Calculated properties

formula, space group, theory, remark, highest zone-center phonon [cm⁻¹]
FeLa3Sb, #99, r2SCAN, doubtful; without LO-TO splitting, 158
Sr4Te3, #166, PET-MAD-S 1.6 (machine-learned potential), without LO-TO splitting, 161